Mn2Al3 [P4_132]
functional: r2SCAN meta-GGA
formation energy: -0.20 eV per atom
measured: Mn2Al3 (phase not stated): formation enthalpy -15.3 kcal/mol, or -0.133 eV/atom (298 K)

Cu6MoO8 [R-3]
functional: r²SCAN+U+rVV10
density: 6.29 g/cm³
energy above competing phases: 88 meV/atom

SrMn2As2 [P-3m1]
functional: r2SCAN meta-GGA
volume: 23.2 Å³ per atom

As4Se4 (tetraarsenic tetraselenide) [P2_1/c]
functional: r2SCAN meta-GGA
shear modulus: 5 GPa
Young's modulus: 12 GPa
measured: As4Se4 (amorphous): Young's modulus 12.96 GPa